Computed values

methylated amorphous SiO2 (a model of SiOCH), with 2.8 Si-CH3 and 1.4 OH per nm², (dimethylamino)trimethylsilane adsorbed, 1.45 nm² cell, gas at 10 Pa; transition-state theory on rev-vdW-DF2//r²SCAN+rVV10 (remark: not checked against measurements; one patch of a glass that a learned potential made; the slab may have a lower form); log10 of the equilibrium fractional coverage by the intact molecule at 250 °C, ignoring reactions -7.2
W(110), with half a layer of O in threefold hollows (2×1), MoF6 adsorbed, 1.13 nm² cell, gas at 10 Pa; transition-state theory on optB88-vdW//r²SCAN+rVV10 (remark: not checked against measurements; includes a rearrangement of the surface); log10 of the equilibrium fractional coverage by the intact molecule at 250 °C, ignoring reactions -0.9
a-Si3N4 with an areal density of 4.3 per nm² for NH2 and 4.3 per nm² for NH, tricarbonyl(trimethylenemethane)ruthenium adsorbed on a full inhibitor layer of benzenethiol (bound by PhSH + NH2* → C6H5S* + NH3; 3.4 per nm²), less one molecule per cell,, surface cell area 1.16 nm², p = 10 Pa; transition-state theory on r²SCAN+rVV10 (remark: not checked against measurements; one patch of a glass that a learned potential made; the slab has a lower form; with estimated vibrations); log10 of the equilibrium fractional coverage by the intact molecule at 250 °C, ignoring reactions -9.4
clean ruthenium (0001) surface, tetrakis(ethylmethylamido)hafnium adsorbed on a full inhibitor layer of bis(dimethylamino)dimethylsilane (bound by SiMe2(NMe2)2 → SiC6H17N2* + ½ H2; 1.9 per nm²), surface cell area 1.57 nm², p = 10 Pa; transition-state theory on r²SCAN+rVV10 (remark: not checked against measurements; with estimated vibrations); log10 of the equilibrium fractional coverage by the intact molecule at 250 °C, ignoring reactions -9.5